DFT results

When a Sb$_{\mathrm{Mg}}$ center (site 3 of 3) in Mg$_{6}$O$_{7}$Zn (space group C2/m, monoclinic) (on 1 of 18 sublattice sites) is calculated with GGA-PBE, the net spin moment of the cell is 1 μB and the largest spin moment on one atom is 0.513 μB.
When a neutral Sb vacancy (site 2 of 2) in In4PAsSb2 (space group Pmm2) (32-atom cell) is calculated with GGA-PBEsol (remark: doubtful), the net spin moment of the cell is 0.334 μB and the largest spin moment on one atom is 0.032 μB.
When an In$_{\mathrm{Pb}}$ center (site 1 of 2) in MoO$_{8}$Pb$_{2}$W (space group C2, monoclinic) (on 1 of 4 sublattice sites) is calculated with AM05, the net spin moment of the cell is 1 μB and the largest spin moment on one atom is 0.199 μB.
When Al substituting for Si (site 2 of 5) in Si5GeN8 (space group Cc) (1 in 10) is calculated with r²SCAN (remark: doubtful), the net spin moment of the cell is 0.500 μB and the largest spin moment on one atom is 0.180 μB.